Within PBEsol+D3, AlSCl in P21/m is found to have a volume of 22.3 Å³/atom. A two-dimensional crystal of zirconium silicon telluride (uniaxially strained by +3% along a shortest lattice vector) was studied in HSE03, where its work function equals 5.21 eV. CdZn6Se7 in R3m (+1.5% biaxial strain in the (0001) plane) was studied in r2SCAN+D3(BJ), where its volume equals 23.6 Å³/atom. Within MACE-MPA-0+D3(BJ) (machine-learned potential), BaSrCa2As2O in I4mm is found to have a bulk modulus of 51 GPa. NpAlGa in P63/mmc was studied in HISS, where its theoretical band gap equals 0.00 eV. Within r²SCAN, Ba<sub>2</sub>TiSnO<sub>6</sub> in P4/mmm (uniaxial strain ∥ [001]: +1.5%) is found to have a mean transverse strain of -0.371 %. HfTiW<sub>2</sub>Si<sub>2</sub> in Amm2 was studied in MACE-MPA-0 (machine-learned potential) (remark: without LO-TO splitting), where its top optical phonon equals 373 cm-1. Ga2TeS in R3m was studied in PET-MAD-S 1.6+D3(BJ) (machine-learned potential) (remark: without LO-TO splitting), where its top optical phonon equals 312 cm-1. Within BEEF-vdW, CaLa<sub>3</sub>Pt<sub>2</sub>Si<sub>2</sub> in P1 (remark: doubtful: it includes the strain energy of another functional's geometry) is found to have an energy of formation of -0.86 eV/atom. CoAu<sub>6</sub>Al in P4/mmm was studied in GGA-PBEsol (remark: not the ground state; doubtful), where its density of states within about 0.4 eV of the Fermi level equals 0.730 states/eV per atom. CaNa2I4 in C2/m was studied in GGA-PBEsol, where its density equals 3.891 g/cm³, its mean distance to the nearest neighbour equals 3.124 Å, its lattice constant a equals 14.93 Å, its lattice constant b equals 4.338 Å, its lattice constant c equals 9.521 Å and its β of the conventional cell equals 124.8 °. Within r²SCAN, Ca<sub>4</sub>HgSe<sub>5</sub> in R-3m is found to have a density of 4.856 g/cm³, a mean distance to the nearest neighbour of 2.950 Å, a lattice constant a of 4.200 Å, a lattice constant c of 50.76 Å and a mean distance from the Hg site to its 6 nearest neighbours of 2.905 Å. Sr<sub>4</sub>Bi<sub>2</sub>O in I4mm was studied in GGA-PBEsol, where its energy of formation equals -1.53 eV/atom. Within r²SCAN, Sr2Ni3 in P-3m1 is found to have a lowest optical phonon at the zone centre (negative if imaginary) of 48.07 cm⁻¹. CrFe<sub>2</sub>Ni<sub>5</sub> in I4/mmm (-1% biaxial strain parallel to (001)) was studied in GGA-PBEsol (remark: doubtful), where its net moment equals 0.65 μB/atom. Within GGA-PBEsol, La<sub>3</sub>BiSe<sub>2</sub> in P-3m1 (+1.5% (0001) biaxial strain, out-of-plane dimension fixed) is found to have a density of states within about 0.2 eV of the Fermi level of 0.506 states/eV per atom, an energy relative to the unstrained cell of 5.926 meV/atom and a mean in-plane stress, positive in tension of 2.097 GPa.